DFT results

With r²SCAN, we obtain for cubic Cd4LaGd3Pd8 (Pm-3m, no. 221) a density of states within about 0.4 eV of the Fermi energy of 0.511 states/eV per atom, a DOS spin polarization near E_F of 3.20 % and a largest local magnetic moment (spin contribution) of 6.842 Bohr magnetons. Calculations on neutral phosphorus on the platinum site (P_{Pt}) in hexagonal SrLaPt2P2 (P63/mmc, no. 194) (cell size N_atoms = 36) with HSE yield a density of states within about 0.4 eV of the Fermi energy of 0.245 states/eV per atom. Calculations on Fe substituting for Nb in NbS (P-6m2) (25% Fe) with LDA yield a density of states within about 0.4 eV of the Fermi energy of 0.650 states/eV per atom, a net spin magnetization integrated over the cell of 0.000 Bohr magnetons and a largest local magnetic moment (spin contribution) of 0.000 Bohr magnetons. Calculations on a selenium atom occupying a sulfur lattice site (Se_{S}) (site 4 of 5) in monoclinic Sn2Mo2S7Te (Cm, no. 8) (1 out of 28) with HSE03 yield a density of states within about 0.4 eV of the Fermi energy of 0.280 states/eV per atom.